At the rev-vdW-DF2 level, AgSn2SbBr8 [P4mm, #99] shows a D_calc of 3.764 g/cm3, an average distance from each atom to its closest neighbor of 2.760 Å, a lattice constant a of 5.613 Å, a c-axis lattice parameter of 15.49 Å and an average Ag-site bond length (first coordination sphere) of 2.610 Å.
According to r²SCAN, Mg4Hg2SeSTe4 [C2, #5] has a D_calc of 4.964 g/cm3, an average distance from each atom to its closest neighbor of 2.666 Å, a lattice constant a of 6.340 Å, a cell parameter along the b axis of 18.64 Å, a c-axis lattice parameter of 6.340 Å and a conventional-cell β of 90.11 degrees.
According to LDA, Zn4GeSi3P8 [P-4, #81] has a D_calc of 3.717 g/cm3, an average distance from each atom to its closest neighbor of 2.271 Å, a lattice constant a of 5.334 Å, a c-axis lattice parameter of 10.46 Å and an average P-site bond length (first coordination sphere) of 2.284 Å.
At the PBE level, AgCrZrTe4 [P2/m, #10] shows a D_calc of 6.367 g/cm3, an average distance from each atom to its closest neighbor of 2.825 Å, a lattice constant a of 6.888 Å, a cell parameter along the b axis of 4.003 Å, a c-axis lattice parameter of 7.204 Å and a conventional-cell β of 90.99 degrees.
At the PBE+D3(BJ) level, silicon disulfide (SiS2) [Pa-3, #205] shows a D_calc of 3.341 g/cm3, an average distance from each atom to its closest neighbor of 2.324 Å, a lattice constant a of 5.681 Å and a shortest interatomic distance involving Si of 2.324 Å. Experimentally, SiS2 (orthorhombic, Ibam) has a density of 2.04 g/cm³.
According to PBEsol, Li2Pt [P63/mmc] has a D_calc of 8.800 g/cm3, an average distance from each atom to its closest neighbor of 2.476 Å, a lattice constant a of 4.253 Å, a c-axis lattice parameter of 5.033 Å and an average Li-site bond length (first coordination sphere) of 2.677 Å.
At the PBE level, HgBiO2 [P63/mmc] shows a D_calc of 9.050 g/cm3, an average distance from each atom to its closest neighbor of 2.322 Å, a lattice constant a of 3.665 Å, a c-axis lattice parameter of 13.93 Å and a ⟨d⟩ from the Hg site to its 2 NNs of 2.286 Å.
At the PBEsol level, PbSiO4 [I-4m2, #119] shows a D_calc of 6.791 g/cm3, an average distance from each atom to its closest neighbor of 1.850 Å, a lattice constant a of 3.816 Å, a c-axis lattice parameter of 10.05 Å and a ⟨d⟩ from the Pb site to its 6 NNs of 2.126 Å.
According to PBEsol, MgAgZnSb [F-43m] has a D_calc of 6.699 g/cm3, an average distance from each atom to its closest neighbor of 2.951 Å, a lattice constant a of 6.816 Å and a ⟨d⟩ from the Sb site to its 8 NNs of 2.951 Å.
According to PBEsol, Ba2CuB6O12 [R-3, #148] has a D_calc of 4.188 g/cm3, an average distance from each atom to its closest neighbor of 1.520 Å, a lattice constant a of 7.044 Å, a c-axis lattice parameter of 16.47 Å and a ⟨d⟩ from the Cu site to its 6 NNs of 2.122 Å.
According to PBEsol, Ca2CuGe [Amm2, #38] has a D_calc of 3.749 g/cm3, an average distance from each atom to its closest neighbor of 2.679 Å, a lattice constant a of 4.290 Å, a cell parameter along the b axis of 4.460 Å, a c-axis lattice parameter of 10.02 Å and a ⟨d⟩ from the Cu site to its 9 NNs of 2.964 Å.
According to LDA, RbNaPb2Br6 [P4/mmm, #123] has a D_calc of 4.371 g/cm3, an average distance from each atom to its closest neighbor of 3.112 Å, a lattice constant a of 5.744 Å, a c-axis lattice parameter of 11.54 Å and a ⟨d⟩ from the Br site to its 2 NNs of 2.876 Å.
At the LDA level, MoTaN2 [P-6m2, #187] shows a D_calc of 12.61 g/cm3, an average distance from each atom to its closest neighbor of 2.162 Å, a lattice constant a of 2.919 Å, a c-axis lattice parameter of 5.440 Å and a ⟨d⟩ from the Mo site to its 6 NNs of 2.158 Å.
According to rev-vdW-DF2, Sn2SSe [Pmn21] has a D_calc of 5.578 g/cm3, an average distance from each atom to its closest neighbor of 2.716 Å, a lattice constant a of 4.108 Å, a cell parameter along the b axis of 11.46 Å, a c-axis lattice parameter of 4.406 Å and a ⟨d⟩ from the Sn site to its 3 NNs of 2.746 Å.
At the PBE level, Fe2Co3Pt3 [P-4m2] shows a D_calc of 13.81 g/cm3, an average distance from each atom to its closest neighbor of 2.606 Å, a lattice constant a of 3.744 Å, a c-axis lattice parameter of 7.492 Å and a ⟨d⟩ from the Pt site to its 12 NNs of 2.661 Å.
According to r²SCAN, TaW2Ge3Si3 [I4mm, #107] has a D_calc of 10.77 g/cm3, an average distance from each atom to its closest neighbor of 2.649 Å, a lattice constant a of 3.286 Å, a c-axis lattice parameter of 24.30 Å and a ⟨d⟩ from the Ta site to its 10 NNs of 2.707 Å.